Simulation summary

DFT (PBEsol) run on A15 triniobium aluminide [Pm-3n] (remark: doubtful: the average over energy may be far from the value at the Fermi level itself, and can even change the other way) finished: D(E) averaged from about 0.2 eV below to about 0.2 eV above E_F = 1.524 states/eV per atom
DFT (PBEsol) run on VCrCl6, sheet, +1.5% biaxial strain in its plane finished: mean nearest-neighbour distance = 2.337 Å, vertical distance between the top and bottom atoms = 2.645 Å, shortest bond length from Cr to its first coordination sphere = 2.334 Å, maximum distance from Cr to its first-shell neighbors = 2.334 Å